Computed values

formula  case  method  result
HfZrSnS6 (hafnium zirconium tin sulfide)  sheet  DFT (PBEsol)  mean distance to the nearest neighbour 2.514 Å; height between the outermost atoms 3.157 Å; lattice constant a 3.617 Å; lattice constant b 18.96 Å; mean distance from S to its 3 nearest neighbours 2.556 Å
ZrHf2SeS5  sheet  DFT (PBEsol)  mean distance to the nearest neighbour 2.547 Å; height between the outermost atoms 3.067 Å; lattice constant a 6.280 Å; lattice constant b 10.88 Å; mean distance from Hf to its 6 nearest neighbours 2.554 Å; mean distance from Zr to its 6 nearest neighbours 2.570 Å